First-principles data

Task: estimate the DFT (r2SCAN) result for triclinic B24AuSi7 in P1, no. 1 (two solute atoms far from each other).
Answer: shortest distance between the two Au atoms 3.806 Å